With hybrid DFT (HSE06), we obtain for a Cl substitutional on O (Cl_O) in cubic indium(III) oxide (net charge +1 e) a Cl self-force constant along the softest principal axis of 5.8 eV/Å², a Cl self-force constant in the principal direction of intermediate stiffness of 6.9 eV/Å² and an on-site force constant of Cl along the stiffest direction of 17.7 eV/Å².
With PBEsol ΔSCF on r2SCAN+rVV10 geometries, we obtain for a C atom (in C6H19BHfN3O2; bonded to 3 H and N; one of 6 alike) of the adsorbed product of the step B-O-H* + Hf(NMe2)4 → B-O-Hf(NMe2)3* + HNMe2 (earlier: BCl3 binds at O-H and loses Cl as HCl, then H2O replaces the grafted group's Cl with OH, releasing HCl (twice)) on α-cristobalite SiO2(101) with 4.9 single silanols per nm² (coverage 0.61 per nm²) (remark: not checked against measurements; the product may have lower forms) a C 1s core-electron binding energy shift (ΔCEBE) relative to C coordinated by 3 H and one N in the free TDMAH molecule of -0.22 eV.
With r2SCAN ΔSCF on r2SCAN+rVV10 geometries, we obtain for a Si atom (in Cl2Si; bonded to 2 Cl, and to Co and Si of the surface) of reacted SiHCl3 (split into Cl2Si (on Co and Si), H (on Si) and Cl (on Co and Si)) on clean CoSi₂(111) surface with Si–Co–Si trilayer termination (coverage = 0.91/nm2) (remark: its lab check passed, but had no case like this; other products may be lower) a Si 2p3/2 binding energy (referenced to the Fermi level, calibrated to one measured line) of 101.26 eV, a Si 2p3/2 CLS relative to the substrate component of 1.87 eV, a Si 2p3/2 XPS shift due to initial-state effects, measured from the substrate's own peak of 1.53 eV and a Si 2p3/2 XPS shift due to final-state effects, measured from the substrate's own peak of 0.34 eV.
With r2SCAN+rVV10, we obtain for the reaction AlMe3 → AlMe2* + Me* (AlMe3 = trimethylaluminium) at a full inhibitor layer of butanethiol (bound by BuSH → C4H9S* + ½ H2; 5.7 per nm²), less one molecule per cell, on bare Ru(0001) (1.57 nm² cell) (remark: not checked against measurements) a ΔE_r for forming the adsorbed products from the non-interacting reactants of -1.14 eV.
Calculations on the gas-phase dissociation AlHEt → AlEt + H with B2GP-PLYP-D3(BJ)//ωB97X-D3(BJ) (remark: not checked against measurements) yield a D_0 of 1.98 eV.
With HSE06-D3(BJ)//r2SCAN+rVV10, we obtain for the reaction O-H* + O-Hf(NEtMe)3* → (O)2Hf(NEtMe)2* + HNEtMe (later ligand exchange; following O-H* + Hf(NEtMe)4 → O-Hf(NEtMe)3* + HNEtMe; the grafted Hf is bonded to two O of the surface) on OH-covered a-InGaZnO₄ with 6.9 OH nm⁻² (slab model with a 1.16 nm² lateral cell) (remark: not checked against measurements; may be largely strain; one patch of a glass that a learned potential made) a reaction energy, final state = products on the surface before desorption of 0.00 eV.
Calculations on the Ir interstitial (Irᵢ) in silicon (charge 0, spin 1/2, about Cs symmetry, nucleus: Si with 4 Si at 2.33 to 2.53 Å and 1 Ir at 2.38 Å, 4.69 Å from the atom with the most spin) with r2SCAN on HSE06 geometries (remark: the isotropic part lacks core polarization) yield a ²⁹Si isotropic hyperfine coupling constant of -23.5 MHz and a ²⁹Si dipolar hyperfine coupling T (A∥ = a_iso + 2T) of -15.1 MHz.
With B2GP-PLYP-D3(BJ)//ωB97X-D3(BJ), we obtain for the FeCl(CO)₂⁻ + Cl dissociation channel of electron attachment to an isolated FeCl₂(CO)₂ molecule (remark: not checked against measurements) a thermodynamic energy threshold E_thr at 0 K of 1.47 eV.
Calculations on a PKA on the O sublattice of magnesia [Fm3̄m] (184-atom simulation box at 0 K, one trajectory at recoil energy 35.7 eV, 6 bonded Mg neighbours, knock-on along [0.59 -0.85 -1] at 46° to the direction towards one of them, Mg atom 3.5 Å forward along the recoil axis and 0.8 Å off it) with PBEsol on r2SCAN geometries (remark: not checked against measurements) yield a stored energy of the relaxed damage of 9.31 eV.
Calculations on gaseous Bi(vinyl)⁻ (doublet, anion of: vinylbismuth) with ωB97X-D3(BJ) yield a ZPE of 1.088 eV, an ω_min (harmonic) of 229 cm⁻¹ and a highest harmonic vibrational frequency of 3161 cm⁻¹.
With DD-RSH-CAM, we obtain for a Mn substitutional on Ge (Mn_Ge) in GeSi₃ [P4̄m2] (alloy with an ordered atomic arrangement) (remark: this method missed its lab check) a minimum stable charge q_min of -1 e.
Calculations on a shorted ferroelectric capacitor of (001)-oriented HfO₂ (space group Pca2_1) with SrO-terminated SrVO₃(001) electrodes (8 cation planes thick, cubic perovskite SrVO3 strained to fit the film, abrupt single-domain model, polarization counted from cubic fluorite) with PBEsol with a finer k-mesh on r2SCAN+rVV10 geometries (remark: the same calculation in HSE06 missed its lab check; the electrode is strained by up to 7.2%; sensitive to spin) yield an electron barrier Φ_e at the interface with negative bound polarization charge of 1.80 eV, a conduction-band offset from the electrode Fermi level (P toward the interface) of 2.30 eV, a Φ_p (P pointing away from the interface) of 2.64 eV and a p-type Schottky barrier with polarisation pointing towards the interface of 2.14 eV.
Calculations on a Ga atom (bonded to 4 O and 1 H; to 4 O without the defect; 1.76 Å from the defect) at interstitial H (charge -1; as H on metal; nearest metals Ga at 1.7 Å, Ga at 1.8 Å, In at 2.7 Å, Zn at 3.0 Å and Ga at 3.3 Å) in amorphous In-Ga-Zn-O (In:Ga:Zn = 2:1:2) with DFT (r2SCAN) (remark: not checked against measurements; a learned potential made the glass; usually not the lowest form at this charge; without the cell's charged background, about 0.2 eV higher per unit of positive charge; with the core hole its sign may differ) yield a ΔE_B(Ga 1s, initial state) with respect to the pristine-film Ga average of -0.31 eV and an initial-state contribution to the Ga 1s binding energy shift, referenced to the same atom with no defect present of -0.05 eV.
With optB88-vdW//rev-vdW-DF2, we obtain for H₂ on MnP-type RhSi(011), Si-terminated, in the b < a < c axis setting (remark: the same calculation in rev-vdW-DF2 missed its lab check on binding energies) a ΔG_ads (harmonic approximation, 200 °C, 10 Pa) of 0.64 eV, a ΔG_ads (harmonic approximation, 300 °C, 10 Pa) of 0.77 eV and a ΔG_ads (harmonic approximation, 400 °C, 10 Pa) of 0.91 eV.
Calculations on the gas-phase dissociative ionization e⁻ + Al(allyl)Me2 → Al(allyl)Me + CH3⁺ + 2 e⁻ with PBE0-D3(BJ)//ωB97X-D3(BJ) (remark: not checked against measurements) yield a thermodynamic energy threshold E_thr at 0 K of 13.20 eV.
Calculations on In adatom on free-standing graphene with a divacancy having 4 edge C atoms substituted by N (as adsorbed) with r2SCAN+rVV10 (remark: this method missed its lab check) yield a distance from the sheet's mid-plane of 1.36 angstrom.
Calculations on a free-standing (112) slab of tetragonal (P42/nmc) HfO₂ with 8 cation layers (indexed in a 3.6 × 3.6 × 5.2 Å basis, double-sided H₂O adsorption, 1 per side per 36 Å² cell) with r2SCAN+rVV10 (remark: not checked against measurements; it may have no barrier to the lower form; sensitive to the arrangement of H; only metastable; the k-mesh can miss a band edge) yield an electron affinity from the bulk band edge for the surface with the higher vacuum level of 2.85 eV and an electron affinity from the bulk CBM at the surface with the lower vacuum level of 2.66 eV.
With HSE06 (partly with r2SCAN force constants) + T-matrix and Boltzmann transport, we obtain for a substitutional F atom (F_C) in cubic diamond (carbon) (charge state +1, free-carrier scattering neglected) (remark: the same calculation in r2SCAN missed its lab check on dopants that give free carriers; rough, as it's largely extrapolated to long waves; from a small supercell, whose images affect the defect strongly) a 300 K lattice thermal conductivity at a defect density of 1E21 cm-3 of 230 W m-1 K-1.
Calculations on an In atom (bonded to 6 O at 2.13 to 2.59 Å) in amorphous In-Ga-Zn-O (In:Ga:Zn = 2:2:1) (undefected host, quenched structure no. 8) with HSE06 on r2SCAN geometries (remark: such values missed their lab check, which had only other elements; a learned potential made the glass) yield a ¹¹⁵In NMR quadrupolar coupling parameter C_Q of 181 MHz.
Calculations on gaseous AlCl3(NH3) (name: amminetrichloroaluminium) with CCSD(T)//ωB97X-D3(BJ) (remark: not checked against measurements) yield a vertical IE of 11.18 eV, an adiabatic IP of 10.45 eV, a vertical electron affinity EA_v of 0.29 eV, an AEA of 0.43 eV and a vertical detachment energy (VDE) of the anion of 0.48 eV.
With DFT-PBEsol, we obtain for perovskite SrTiO3 with 1 Ca for Ti and 1 O vacancy in 8 formula units (lowest arrangement found, stress-free, space group P1, pseudocubic axes a ≤ b ≤ c, single domain at 0 K and fixed strain) (remark: the same calculation in r2SCAN+rVV10 missed its lab check; a very soft mode makes the permittivity uncertain along one axis; the cell is polar, so this may be a frozen ferroelectric's response; omits the quantum motion that keeps real SrTiO3 non-polar) a directionally averaged static relative permittivity ε_r of 92.0, a static dielectric tensor component ε_aa of 65.2, a static dielectric constant along b of 140 and a static permittivity ε_c of 71.1.
Calculations on N hopping between interstitial positions in α-aluminum oxide (path: the lowest for long-range travel, charge +3) with DFT-PBEsol (remark: depends on the cell's size; not checked against measurements) yield a migration energy barrier of 2.79 eV, a migration volume (positive if pressure raises the barrier) of 5.1 Å3, a dE_m/dε for in-plane biaxial strain, (001) plane (ε > 0 in tension) of -291 meV/%, a lowest (signed) strain coefficient of the migration energy among orientations, under uniaxial tension along [100] of -141 meV/% and an upper limit over orientations of the slope of hopping barrier versus tensile strain, uniaxial loading along [100] of -40 meV/%.
Calculations on As on Ge's site in rutile GeO2 [P42/mnm] (charge +1, no free-carrier scattering, 1e20 defects/cm³, averaged over directions) with HSE06 (partly with r2SCAN force constants) + T-matrix and Boltzmann transport (remark: the same calculation in r2SCAN missed its lab check on dopants that give free carriers; the defect's scattering is probably a little low; the change in the bonds probably reaches beyond the atoms calculated) yield a κ_ph at T = 200 K of 88.1 W m-1 K-1, a κ_ph at T = 400 K of 35.3 W m-1 K-1 and a κ_ph at T = 600 K of 22.3 W m-1 K-1.
Calculations on an O atom (in C2H2F3O2; bonded to H and C) of reacted CF3COOH (turned into C2H2F3O2 (with H from the slab, on Si)) on (2×1)-reconstructed Si₀.₅Ge₀.₅(100) with each dimer atom capped by a single H (coverage = 0.82/nm2) with HSE06 ΔSCF on r2SCAN+rVV10 geometries (remark: not checked against measurements; one random arrangement of the alloy; other products may be lower) yield a change in oxygen 1s binding energy from that of oxygen bonded to hydrogen and carbon in CF₃COOH vapor of -3.36 eV.